First-principles data

- 4H-SiC, Ni(Si), lattice site of multiplicity 2 and Wyckoff letter b, bonded to 4 C, bond lengths averaging 1.89 Å: HSE06 hybrid DFT distance from the Ni atom to its nearest neighbour, C (charge +1) 1.91 Å, displacement of the Ni atom from the lattice site (charge +1) 0.04 Å, distance from the Ni atom to its nearest neighbour, C (charge -2) 2.01 Å, displacement of the Ni atom from the lattice site (charge -2) 0.04 Å